With ωB97X-D3(BJ), we obtain for gaseous SbH2(NiPr2)⁻ (doublet, anion of: (diisopropylamido)dihydridoantimony) (remark: the ion is at best metastable) a Hirshfeld charge on the Sb atom of -0.14 e, a least positive Hirshfeld charge on one lone H on the central Sb of -0.17 e, a most positive Hirshfeld charge on one lone H on the central Sb of -0.09 e, a Hirshfeld charge on the diisopropylamido ligand of -0.60 e, a Hirshfeld spin population on the Sb atom of 0.60 and a lowest Hirshfeld spin population on one lone H on the central Sb of 0.01.